Computed values

Mg2HfPt3 (space group P-3m1), (10-10)-oriented surface, slab thickness = 7.9 Å; PBEsol; electronic DOS in a window of about ±0.2 eV centered on the Fermi energy 0.485 states/eV per atom
Mg5Ni (space group P4/mmm), (110)-oriented surface, slab thickness = 6.6 Å; r²SCAN+rVV10 (remark: doubtful); electronic DOS in a window of about ±0.2 eV centered on the Fermi energy 0.540 states/eV per atom
Y2ScTe2 (space group P4/mbm), (101)-oriented surface, slab thickness = 12.4 Å; HSE12s (remark: doubtful: it includes the strain energy of another functional's geometry); γ_surf 0.84 J/m2
ZnSnAsSb (space group Cc), (010)-oriented surface, slab thickness = 4.3 Å; HSE06; average nearest-neighbor distance 2.533 Å; film thickness (nucleus to nucleus) 2.713 Å; minimum interatomic distance 2.432 Å
Cd2Zn2S3Se (space group Cm); HSE06; average volume per atom 23.4 A^3/atom
Pt3ZnPb2 (space group Cmcm); HSE12+SOC; computed energy band gap 0.00 eV
Cd5HgTe6 (space group P1), neutral V_{Te} center (site 1 of 6), 24-atom supercell, referenced to the pure elements; r²SCAN+SOC (remark: doubtful: it includes the strain energy of another functional's geometry); defect formation energy 2.82 eV
Fe3Al2Si3 (space group P-1), S_{Si} center (11-fold site), on 1 of 12 sublattice sites; r²SCAN+rVV10; total spin magnetic moment of the cell 2 Bohr magnetons; highest spin magnetic moment among all atomic sites 0.773 Bohr magnetons
InGaAl4As6 (space group P3m1), neutral V_{As} center (site 3 of 6), 48-atom supercell, referenced to the pure elements; HSE06 (remark: doubtful: it includes the strain energy of another functional's geometry); defect formation energy 4.36 eV
Zr2MoB6 (space group P6/mmm), neutral B_{i} center, cell size N_atoms = 27; r2SCAN; max. displacement of host atoms 0.308 Å
Ni2AuCuSn4 (space group P-3m1), (10-10)-oriented surface, slab thickness = 10.5 Å; r²SCAN+rVV10; electronic DOS in a window of about ±0.2 eV centered on the Fermi energy 0.528 states/eV per atom
barium aluminum sulfide (space group Cccm); PET-MAD-S 1.6 (machine-learned potential); average volume per atom 25.9 A^3/atom
Mg3Ga2GeO8 (space group Cm), neutral Mg_{Ga} center (site 2 of 2), cell size N_atoms = 28; HSE06; mean radial shift ⟨Δr⟩ of the defect's first neighbours (negative if inward) 0.089 Å; max. displacement of host atoms 0.486 Å
body-centered cubic wolfram, Pd_{W} center, on 1 of 32 sublattice sites; PBEsol (remark: doubtful); substitutional energy 1.28 eV
Y2Pd2Si (space group C2/m); r2SCAN; a-axis length 6.986 Å; unit cell dimension b 8.506 Å; cell length c 4.273 Å; crystal density 6.920 g cm⁻³; average nearest-neighbor distance 2.705 Å; average distance between Pd and its 10 nearest neighbours 2.866 Å
sodium orthogermanate (space group P-1), S_{O} center (site 2 of 4), on 1 of 16 sublattice sites; MACE-MPA-0 (machine-learned potential); substitutional energy 2.48 eV
YMn2Ge2 (space group I4/mmm), neutral Ge vacancy, 25-atom cell, from the pure elements; LDA (remark: doubtful: it includes the strain energy of another functional's geometry); defect formation energy 3.32 eV
Sc2InAlN4 (space group P4/mmm), (110)-oriented surface, slab thickness = 11.1 Å; LDA; E_vac − E_CBM 3.82 eV
Sr2Cu2CoO2Se2 (space group I4/mmm); r2SCAN; magnetic moment per atom 0.26 μB per atom
SrPdAg4 (space group F-43m), neutral Ag_{Pd} center, cell size N_atoms = 24; SCAN+rVV10; electronic DOS in a window of about ±0.4 eV centered on the Fermi energy 0.284 states/eV per atom
ZrAuZn2 (space group Cmcm); HSE06; computed energy band gap 0.00 eV
HfNbAg (space group P4/nmm), (100) surface, 5.1 Å film; MACE-MPA-0 (machine-learned potential); γ_surf 1.70 J/m2
BaMnPF (space group P4/nmm), (100) surface, 5.9 Å film; r²SCAN+rVV10; electronic DOS in a window of about ±0.2 eV centered on the Fermi energy 0.245 states/eV per atom; spin polarization ratio near the Fermi energy 51.35 %; highest spin magnetic moment among all atomic sites 3.110 Bohr magnetons
LaPd2Ga (space group R-3m), (11-20)-oriented surface, slab thickness = 6.6 Å; r2SCAN; average nearest-neighbor distance 2.652 Å; film thickness (nucleus to nucleus) 4.459 Å; minimum interatomic distance 2.525 Å
Sr2MgCu3As4 (space group P-4m2), P substituting for As (site 2 of 3), 1 in 16; HSE06; electronic DOS in a window of about ±0.4 eV centered on the Fermi energy 0.100 states/eV per atom
SrRhZn (space group P4/nmm), (100)-oriented surface, slab thickness = 9.0 Å; r2SCAN (remark: doubtful); electronic DOS in a window of about ±0.2 eV centered on the Fermi energy 0.311 states/eV per atom
Pb3SSe2 (space group C2/c); PBEsol; compression modulus 55 GPa
NbMoS3Se (space group Cm); TM; magnetic moment per atom 0.00 μB per atom
Ba4SrCa3 (space group P4/mmm), neutral V_{Ba} center, cell size N_atoms = 32; r2SCAN; mean radial shift ⟨Δr⟩ of the defect's first neighbours (negative if inward) -0.283 Å; max. displacement of host atoms 0.481 Å
Ra2Si (space group Fm-3m), Ge_{Si} center, on 1 of 8 sublattice sites; SCAN (remark: doubtful: it includes the strain energy of another functional's geometry); substitutional energy -0.51 eV
CaMg3Cu3 (space group P63/m); SevenNet-0 (machine-learned potential); average volume per atom 19.4 A^3/atom
Hg2ZnS3 (space group C2), Ga_{Hg} center, doped with 25% gallium; r²SCAN+D3(BJ); computed maximum gap around the Fermi energy 0.410 eV; computed gap between the highest occupied and lowest unoccupied levels 0.000 eV